First-principles data

| formula | space group | case | functional | remark | initial-state Ge 2p binding-energy shift from the perfect crystal (mean over 2 atoms 3.1 Å from the defect's centre) [eV] | initial-state Ge 2p binding-energy shift from the perfect crystal (mean over 2 atoms 3.2 Å from the defect's centre, the lower in value of 2 sorts there) [eV] | initial-state Ge 2p binding-energy shift from the perfect crystal (one atom 3.2 Å from the defect's centre, the higher in value of 2 sorts there) [eV] | initial-state Ge 2p binding-energy shift from the perfect crystal (one atom 3.3 Å from the defect's centre) [eV] | initial-state Ge 2p binding-energy shift from the perfect crystal (mean over 5 atoms 4.2 Å from the defect's centre) [eV] | initial-state Ge 2p binding-energy shift from the perfect crystal (one atom 5.0 Å from the defect's centre) [eV] |
|---|---|---|---|---|---|---|---|---|---|---|
| diamond-cubic Ge | Fd3̄m, No. 227 | pair made of a sulfur substitutional and a tin substitutional (S_Ge–Sn_Ge), defect charge +2, lattice constants taken from experiment | r2SCAN | such values missed their lab check; one k-point can split like atoms by about 0.3 eV | 1.19 | 0.34 | 1.21 | 0.35 | 0.48 | 0.44 |